[TASK] near-interface C dangling bond (three C–Si back bonds) in model 3 of polar-face 4H-SiC/SiO2 after F addition, interface 2 (SiO2 on the carbon face, (000-1), of 4H-SiC), 0.9 Å into the 4H-SiC (remark: one site in one model; shallow levels aren't counted; a lower structure may be missing; a nearby site is lower; a lower state of another sort isn't counted; includes a wider rearrangement of the stack): stable charge state q at EF = EV (4H-SiC) = 0.00 e, most stable charge state when EF lies at the CBM of 4H-SiC = -2 e